Simulation summary

When C5H4CdN10 (#2) is calculated with r²SCAN+rVV10 shifted to the HSE06 gap, the direct absorption onset at α = 1 μm⁻¹ is 3.68 eV, the calculated absorption edge offset above Eg is 0.06 eV, the direct absorption onset at α = 10 μm⁻¹ is 4.78 eV, the direct contribution to the absorption coefficient at 589 nm is 0.00 per μm and the η_max of an ideal 0.5 μm thick solar cell (direct transitions only) is 0.5 %.
When C8H22I4N2Pb (#14) is calculated with r²SCAN+rVV10, the elastic tensor component C46 is -0.9 GPa.